{"compound": "CoNiCuIn", "space_group": "F-43m", "method": "DFT (r2SCAN)", "mean Fermi velocity [10⁵ m/s]": 2.541}
{"compound": "NbMoN2", "space_group": "P-3m1", "system": "-3% uniaxial strain along [0001]", "method": "DFT (PBE)", "lattice constant a [Å]": 2.914, "lattice constant c [Å]": 5.582, "density [g/cm³]": 8.772, "mean distance to the nearest neighbour [Å]": 2.179, "shortest distance from Nb to its first shell of neighbours [Å]": 2.199, "longest distance from Nb to its first shell of neighbours [Å]": 2.199}
{"compound": "B3 AlP", "system": "using the GaP cell parameters", "method": "DFT (PBEsol)", "mean distance to the nearest neighbour [Å]": 2.355, "mean distance from the Al site to its 4 nearest neighbours [Å]": 2.355}
{"compound": "YLuSi2O7", "space_group": "C2", "system": "+0.8% biaxial strain parallel to (001)", "method": "DFT (PBE)", "longest distance from O to its first shell of neighbours [Å]": 1.651, "strain normal to the (001) plane [%]": -0.876}